First-principles data

InScN₂(112̄0) surface (P3m1), 7.1 Å thick film; GGA-PBE (remark: doubtful: it includes the strain energy of another functional's geometry); surface energy: 1.49 J/m2
BaPbTi₂O₆ (Pmm2); PBE+U (remark: doubtful: it relaxed to a cell whose proportions differ from the given one's by over 8%); volume: 13.1 Å³/atom
SiGe(001) surface (Pmma), H-terminated 5.5 Å slab; GGA-PBEsol; distance between the film's outermost nuclei other than H: 4.038 Å; shortest distance between two atoms other than H: 2.368 Å
InGaAlP₃ (P3m1), substitutional Si impurity at the Ga site, 1 of 4 replaced; GGA-PBE (remark: doubtful); net spin moment of the cell: 0.332 μB; largest spin moment on one atom: 0.033 μB
NbWS₄ (Cm), sheet, thickness 1 layer; optB86b-vdW; density of states within about 0.2 eV of the Fermi level: 0.494 states/eV per atom
Ge₂SiN₄ (P2₁/m), substitutional Al impurity at the Ge site (site 2 of 2), 1 of 8 replaced; GGA-PBEsol; calculated widest gap near the Fermi level: 2.881 eV; calculated gap between filled and empty levels: 0.000 eV
Y2BiO2 (I4/mmm), neutral Y vacancy, 25-atom cell, from the pure elements; r²SCAN; formation energy: 7.77 eV
rutile-type silica(100) surface, 18.9 Å thick film; LAK (remark: doubtful: it includes the strain energy of another functional's geometry); surface energy: 1.28 J/m2 [lab value: SiO2 (amorphous): mean surface energy 0.259 J/m² (296 K, surface enthalpy, dried precipitated silica gel, heat of solution calorimetry)]
Al₄SnO₈ (C2/m); PBE0; calculated widest gap near the Fermi level: 6.136 eV; calculated gap between filled and empty levels: 6.136 eV
ScAgBr₄ (P2/m), sheet, 2 monolayers; PBE+D3(BJ); cleavage energy: 0.23 J/m2
HfZrTi₂O₈ (Pmm2), neutral antisite Hf on the Ti sublattice (site 2 of 2), 24-site supercell; GGA-PBE; mean outward shift of the defect site's first shell of neighbours: 0.087 Å; largest shift of a host atom: 0.141 Å
AuCuSn₂(112̄0) surface (P3̄m1), 8.5 Å thick film; RPBE (remark: doubtful: it includes the strain energy of another functional's geometry); surface energy: 0.67 J/m2
InAlSb₂(112̄0) surface (R3m), 9.0 Å thick film; HSE06@PBE; calculated band gap: 1.26 eV
theta-tantalum nitride(112̄0) surface, 8.8 Å thick film; GGA-PBEsol; work function: 4.51 eV [lab value: TaN (phase not stated): work function 4.3 eV (film, approximate, gate metal)]
Cs₂SnBrCl₅ (I4mm); LDA; calculated band gap: 1.77 eV
CoAg(112̄0) surface (P6̄m2), 8.0 Å thick film; r²SCAN (remark: doubtful: it includes the strain energy of another functional's geometry); surface energy: 1.18 J/m2
BiSb₃Te₆ (Cm), neutral native Sb interstitial, 30-site supercell; PBE+D3(BJ); density of states within about 0.4 eV of the Fermi level: 0.281 states/eV per atom
KMo₃Te₃(0001) surface (P6₃/m), 11.4 Å thick film; GGA-PBEsol; calculated band gap: 0.00 eV
GeSiN2O (Cm), neutral Si vacancy, 30-atom cell; GGA-PBEsol; mean outward shift of the defect site's first shell of neighbours: 0.091 Å; largest shift of a host atom: 0.284 Å
α-Al2S3 (P61); PBE+D3 (remark: doubtful: it includes the strain energy of another functional's geometry); formation energy: -1.16 eV/atom [lab value: formation enthalpy -724 kJ/mol (single crystal, 298 K)]
Ge9Sn2C (Cm); GGA-PBEsol; mean distance from Sn to its 4 nearest neighbours: 2.633 Å; mean distance from C to its 4 nearest neighbours: 2.060 Å
RuNiGe₂(100) surface (P2₁), 9.5 Å thick film; MACE-MPA-0 (machine-learned potential); surface energy: 1.18 J/m2
Pb₄TeSe₃ (Pm3̄m); GGA-PBEsol; lattice constant a: 6.198 Å
Rb₃KH₂F₂ (I4/mmm), neutral Rb vacancy (next to 4 F and 2 H), 32-site supercell; r²SCAN+D3(BJ)-ATM (remark: doubtful: the moment doesn't fit the electron count, so bands are partly filled on this k-mesh); net spin moment of the cell: 0.852 μB; largest spin moment on one atom: 0.175 μB